When LaInGa2 (space group P4/mmm) is calculated with r2SCAN meta-GGA, the nearest neighbours (In–Ga) is 3.20 Å and the nearest neighbours (La–Ga) is 3.20 Å.